DFT results

Ni$_{2}$Cu(001) (No. 141), 10.5 Å thick layer by hybrid DFT (HSE06) (remark: doubtful) => spin polarization around the Fermi energy 30.16 %
CoGa2 (Fddd), (010) surface, 8.7 Å film by AM05 => N(E) within ~0.2 eV of E$_{F}$ 0.758 states/eV per atom
VPd$_{5}$As (No. 123), neutral As vacancy defect, vs. pure elements, 28 atoms/cell by hybrid DFT (HSE06) (remark: doubtful: it includes the strain energy of another functional's geometry) => formation enthalpy 2.75 eV
Hf$_{2}$Nb$_{3}$TiC$_{6}$ (No. 12) by DFT (PBEsol) (remark: without LO-TO splitting) => top zone-centre optical mode 713 1/cm
Ca$_{3}$Pd$_{4}$Sn$_{2}$ (No. 12) by hybrid DFT (HSE06) (remark: doubtful) => N(E) within ~0.4 eV of E$_{F}$ 0.360 states/eV per atom
Pd5Au2Cu (Pbam), neutral Au-on-Cu antisite, 32-atom cell, from the pure elements by DFT (r2SCAN) => formation enthalpy 0.15 eV
TaW3, (010) film, about 9 Å thick ({110} on the underlying cubic axes), with Ti for the outermost Ta by hybrid DFT (HSE06) => calculated energy band gap 0.00 eV
Pt$_{2}$Ni$_{3}$ (No. 139) by DFT (PBEsol) => net magnetic moment μ 0.51 Bohr magnetons per atom
TiNb$_{3}$ (No. 225), Zr substituting for Ti, substituted fraction x = 1/8 by DFT (PBEsol) => N(E) within ~0.4 eV of E$_{F}$ 1.594 states/eV per atom
Pt$_{7}$Ni (No. 225), Fe substituting for Ni, substituted fraction x = 1/4 by PBEsol+DMFT => maximum long-time d-shell magnetic moment in the paramagnetic phase 3.073 Bohr magnetons, largest instantaneous d-electron local moment 3.179 Bohr magnetons
NaTlSbCl$_{6}$ (No. 149), neutral Tl self-interstitial, 27 atoms/cell by DFT (r2SCAN) => N(E) within ~0.4 eV of E$_{F}$ 0.005 states/eV per atom
CuSn2 (Pnma), (001) surface, 5.9 Å film by SG4 => E$_{vac}$ − E$_{F}$ 4.20 eV
TiPdSi (Pnma), Ag substituting for Pd, 1 in 8 by DFT (r2SCAN) => calculated gap between the highest occupied and lowest unoccupied levels 0.000 eV
θ-MnN, Cu substituting for Mn, substituted fraction x = 1/16 by r2SCAN+rVV10 => N(E) within ~0.4 eV of E$_{F}$ 0.289 states/eV per atom, spin polarization around the Fermi energy -1.03 %, net spin magnetic moment per cell 4.494 Bohr magnetons, maximum local spin moment 3.440 Bohr magnetons
Pt$_{4}$Zn$_{3}$Ga (No. 12), Tl substituting for Ga, substituted fraction x = 1/4 by hybrid DFT (HSE06) => N(E) within ~0.4 eV of E$_{F}$ 0.179 states/eV per atom
CaMn2As2 (P-3m1), P substituting for As, 1 in 12 by PBEsol+DMFT => maximum long-time d-shell magnetic moment in the paramagnetic phase 4.623 Bohr magnetons, largest instantaneous d-electron local moment 4.665 Bohr magnetons
SrMg$_{2}$Rh (No. 160), Zn substituting for Mg (site 1 of 2), substituted fraction x = 1/16 by DFT (PBEsol) => N(E) within ~0.4 eV of E$_{F}$ 0.495 states/eV per atom
Hf3Nb3TiC7 (Cm), neutral C vacancy (site 5 of 7), 42-atom cell by DFT (r2SCAN) => mean radial shift ⟨Δr⟩ of the defect's first neighbours (negative if inward) 0.160 Å, max. displacement of host atoms 0.170 Å
Cu2ZrTe3 (C2/m) by PET-OMAD-S (machine-learned potential) => volume 24.2 Å3/atom
TlCuHfSe3 (Cmcm), Mg substituting for Cu, 1 in 6 by hybrid DFT (HSE06) => substitution energy -0.32 eV
Ti$_{6}$IrNi (No. 200) by DFT (r2SCAN) => N(E) within ~0.4 eV of E$_{F}$ 1.218 states/eV per atom
Sc$_{2}$O, (101) slab, ~12 Å thick by HISS+SOC => E$_{vac}$ − E$_{F}$ 3.16 eV
MgZnTe$_{2}$(110) (No. 122), 6.7 Å thick layer by DFT (PBEsol) => ionization potential 5.48 eV
NiSeO$_{4}$ (No. 63), S substituting for Se, substituted fraction x = 1/6 by DFT (r2SCAN) => a 5.382 Å, b lattice parameter 8.082 Å, cell length c 6.300 Å, avg. dopant–NN distance (4 neighbors) 1.484 Å, relative change in volume per atom -1.424 %
K2AgCoH6 (P-3m1), neutral Co interstitial, 30-atom cell by DFT (r2SCAN) (remark: doubtful) => net spin magnetic moment per cell 3 Bohr magnetons, maximum local spin moment 1.452 Bohr magnetons
VSeSH (No. 6) by HSE06+D3(BJ) => median energy of optical excitations 4.250 eV
CuBC4N4 (P-43m), Te substituting for Cu, 1 in 4 by PET-OMat-S+D3(BJ) (machine-learned potential) => substitution energy 3.23 eV
ZnAl2O4 spinel (Fd-3m), Fe substituting for Al, 1 in 16 by hybrid DFT (HSE06) => calculated maximum bandgap in the neighbourhood of the Fermi energy 3.998 eV, calculated gap between the highest occupied and lowest unoccupied levels 3.998 eV, net spin magnetic moment per cell 5 Bohr magnetons, maximum local spin moment 4.170 Bohr magnetons
Cd$_{3}$O$_{2}$S (No. 9) by DFT (PBEsol) (remark: without LO-TO splitting) => top zone-centre optical mode 438 1/cm
ScHf$_{2}$NbO$_{8}$ (No. 82), neutral O vacancy defect (3-fold site), 24 atoms/cell by DFT (r2SCAN) (remark: doubtful) => maximum local spin moment 0.529 Bohr magnetons
Sb$_{6}$S$_{4}$Se$_{2}$Te$_{3}$ (No. 8) by DFT (LDA) (remark: doubtful: it includes the strain energy of another functional's geometry) => ΔE$_{f}$ -0.24 eV/atom
Y3Al (Pm-3m), (111) surface, 10.9 Å film by SCAN+rVV10 => calculated energy band gap 0.00 eV